Computed values

1. La2WN4 (Fddd), (001) surface, 13.1 Å film: r2SCAN surface energy 1.03 J/m²
2. Sc5SeS5 (P-1), (010) facet, 5.5 Å film: HSE12s (remark: doubtful: it includes the strain energy of another functional's geometry) surface energy 1.63 J/m²
3. InAu2Hf2 (P4_2/mnm), (101) facet, 10.2 Å film: r2SCAN surface energy 1.56 J/m²
4. NiCo4 (C2/m), (001) facet, 10.5 Å film: MEAM (force field) surface energy 2.07 J/m²
5. Co6W7 (R-3m), (10-11) facet, 12.2 Å film: HSE06 (remark: doubtful: it includes the strain energy of another functional's geometry) surface energy 3.67 J/m²
6. CrB-type AlHf (Cmcm), (110) facet, 12.3 Å film: PBEsol surface energy 2.30 J/m²
7. PtFr2H2 (I4/mmm), (100) facet, 4.4 Å film: MS-PBEl (remark: doubtful: it includes the strain energy of another functional's geometry) surface energy 0.20 J/m²
8. CdAs2 (Pna2_1), (110) facet, 9.9 Å film: LDA (remark: doubtful: it includes the strain energy of another functional's geometry) surface energy 0.54 J/m²
9. Co5Fe4 (I4/mmm), (100) facet, 8.4 Å film: PET-OMat-S (machine-learned potential) surface energy 2.63 J/m²
10. AgCoY4 (C2/c), (010) facet, 12.1 Å film: HISS (remark: doubtful: it includes the strain energy of another functional's geometry) surface energy 0.84 J/m²
11. V2MoSi (Ama2), (110) surface, 5.8 Å film: r2SCAN surface energy 2.88 J/m²
12. NiCoTi2Si2 (Pmc2_1), (010) facet, 6.9 Å film: HSE06 (remark: doubtful: it includes the strain energy of another functional's geometry) surface energy 2.77 J/m²